Simulation summary

Calculations on CoNi14Rh (Amm2) with r2SCAN yield a net moment of 0.82 μB/atom. Calculations on Ga3LaSr (Cmcm) with r2SCAN yield a quadrupole coupling size (La) of 11.1 MHz and a highest NQR line (La) of 2.31 MHz.